{"compound": "tetragonal Ag2CuPSe4", "space_group": "#121", "method": "r²SCAN+rVV10", "volume [Å³ per atom]": 23}
{"compound": "monoclinic Co23Rh24CdAs24", "space_group": "#6", "method": "r2SCAN", "volume [Å³ per atom]": 13}